formula & system & theory & remark & out-of-plane IR intensity per cell [km/mol] \\
\hline
OH-terminated α-cristobalite SiO$_2$(101) with 4.9 single Si-OH groups per nm² & band of the Zn-O stretch of OH bonded to Zn (mixed with the Zn-O stretch of O bonded to Si and Zn; one mode per cell) at the reacting site before the step Zn-O-H* + HfCl4 → Zn-O-HfCl3* + HCl (earlier: ZnMe2 binds at O-H and loses Me as CH4, then H2O replaces the grafted group's Me with OH, releasing CH4), cell area 1.6 nm² & r2SCAN+rVV10 & not checked against measurements; less sure, as it couples to atoms that were held & 1.7 \\